Relaxed structures from a DFT study of the reaction N-H* + N-Ga(NH2)2* → (N)2Ga(NH2)* + NH3 (condensation; following N-H* + GaMe3 → N-GaMe2* + CH4 and then N-GaMe2* + NH3 → N-GaMe(NH2)* + CH4 and then N-GaMe(NH2)* + NH3 → N-Ga(NH2)2* + CH4; the grafted Ga is bonded to one N and one NH2 of the surface) on β-Si3N4(0001) with 6.0 NH2 and 6.0 NH per nm²

They can include metastable forms, forms that only their symmetry keeps from distorting, and reference structures, such as a clean host or a free molecule. Many lattices were held, and may come from another functional. Learned potentials proposed many of the starting structures, and made any amorphous part.

A slab (1 Ga, 45 H, 70 N and 45 Si atoms), relaxed in r2SCAN+rVV10 with the first 60 atoms held:
161
Lattice="13.1581 0 0 -6.5791 11.3953 0 0 0 25" pbc="T T F"
H 10.907 0.976 6
H 6.859 1.361 6
H 1.971 1.461 6
H 4.328 4.775 6
H 0.28 5.159 6
H 8.55 5.26 6
H -2.251 8.573 6
H 6.859 8.958 6
H 1.971 9.058 6
H 4.546 1.866 6.36
H -0.657 2.727 6.36
H 9.268 3.005 6.359
H -2.033 5.664 6.36
H 5.922 6.525 6.36
H 2.69 6.803 6.359
H 4.546 9.463 6.36
H -0.657 10.323 6.36
H -3.89 10.602 6.359
N 8.772 0 7.197
Si 10.487 0.212 7.197
Si 7.731 1.378 7.197
Si 1.52 2.207 7.197
N -0.203 2.392 7.197
N 4.609 2.426 7.197
N 8.752 2.779 7.197
N 2.193 3.798 7.197
Si 3.908 4.011 7.197
Si 1.152 5.177 7.197
Si 8.099 6.006 7.197
N -1.97 6.225 7.197
N 6.376 6.19 7.197
N 2.173 6.577 7.197
N -4.386 7.597 7.197
Si -2.672 7.809 7.197
Si 7.731 8.975 7.197
Si 1.52 9.804 7.197
N -0.203 9.989 7.197
N 4.609 10.023 7.197
N -4.406 10.375 7.197
N 4.386 0 8.649
N 10.985 1.02 8.649
N 1.97 1.372 8.649
N 6.782 1.406 8.649
Si 5.059 1.591 8.649
Si -1.152 2.42 8.649
Si 9.251 3.586 8.649
N -2.193 3.798 8.649
N 4.406 4.818 8.649
N 0.203 5.205 8.649
N 8.549 5.171 8.649
Si -1.52 5.39 8.649
Si 5.427 6.218 8.649
Si 2.672 7.384 8.649
N 4.386 7.597 8.649
N -2.173 8.617 8.649
N 1.97 8.969 8.649
N 6.782 9.003 8.649
Si 5.059 9.188 8.649
Si -1.152 10.017 8.649
Si -3.908 11.183 8.649
N 8.776 -0.001 10.113
Si 10.495 0.195 10.102
Si 7.743 1.388 10.096
Si 1.506 2.208 10.1
N -0.218 2.391 10.094
N 4.619 2.416 10.092
N 8.762 2.792 10.093
N 2.195 3.797 10.128
Si 3.915 3.999 10.101
Si 1.16 5.185 10.099
Si 8.084 6.008 10.102
N -1.965 6.209 10.094
N 6.355 6.198 10.102
N 2.186 6.586 10.092
N -4.388 7.599 10.132
Si -2.664 7.796 10.101
Si 7.735 8.989 10.103
Si 1.507 9.807 10.096
N -0.217 9.99 10.09
N 4.62 10.001 10.114
N -4.398 10.387 10.09
N 1.956 1.373 11.55
N 6.802 1.423 11.547
Si 5.088 1.589 11.549
N 0.212 5.204 11.548
N 1.943 8.972 11.542
Si -3.892 11.206 11.537
N 4.4 0.004 11.628
N 11 0.99 11.556
Si -1.162 2.398 11.557
Si 9.245 3.598 11.556
N 10.965 3.789 11.648
N 4.412 4.799 11.558
N 8.532 5.173 11.554
Si -1.506 5.375 11.551
Si 5.414 6.205 11.566
Si 2.649 7.4 11.556
N -2.159 8.595 11.553
N 6.801 9.021 11.571
Si 5.078 9.202 11.602
Si -1.158 10.004 11.551
N 4.378 7.601 11.707
N -0.158 2.403 12.941
N 4.573 2.445 12.933
N 8.748 2.733 12.941
N -2.008 6.24 12.935
N 6.431 6.217 12.943
N 2.17 6.493 12.922
N -0.171 10.011 12.944
N -4.354 10.324 12.915
Si 10.487 0.206 13.02
Si 7.735 1.356 13.006
Si 1.537 2.193 13.018
Si 3.894 4.009 13.014
Si 1.136 5.139 13.011
Si 8.129 6.006 13.018
Si -2.662 7.816 13.017
Si 7.775 8.973 13.003
Si 1.519 9.807 13.018
N 4.587 10.025 13.024
N 2.203 11.393 13.112
N 2.191 3.782 13.179
N -4.369 7.591 13.171
H 4.17 1.809 13.621
H 9.513 2.671 13.615
H -0.496 3.081 13.626
H -2.431 5.609 13.616
H 2.917 6.422 13.613
H -3.595 10.278 13.596
H -0.499 10.707 13.616
H 6.072 6.85 13.653
N 10.888 1.123 14.431
N 6.742 1.257 14.413
N 2.104 1.359 14.422
N 4.335 4.9 14.429
N 0.139 5.073 14.421
N 8.686 5.179 14.426
N -2.23 8.713 14.429
Ga 3.908 8.898 14.38
N 2.058 9.028 14.435
H 1.816 0.398 14.542
H -0.528 5.822 14.548
N 6.864 9.004 14.472
H 11.86 1.339 14.603
H 6.097 2.01 14.606
H 8.388 4.223 14.564
H 5.321 5.082 14.565
H 1.618 8.136 14.634
H -1.254 8.944 14.558
H 6.357 9.865 14.642
H 7.206 0.924 15.248
H 10.405 0.847 15.276
H 2.02 1.883 15.283
H 3.911 4.549 15.278
H 0.643 4.879 15.277
H 8.655 5.714 15.284
H -2.648 8.375 15.286
H 7.444 8.793 15.276
H 5.484 7.642 15.771
N 4.565 8.05 15.853
H 3.915 7.386 16.257
